1. Li3Zr2Ir4Te12 (Pm): r2SCAN+rVV10 exfoliation energy per unit area 29.5 meV/Å², exfoliation energy excluding the vdW contribution 9.4 meV/Å²
2. Sc₄Sr₃O₉ (R3): hybrid DFT (HSE06) ΔE_f -3.4 eV per atom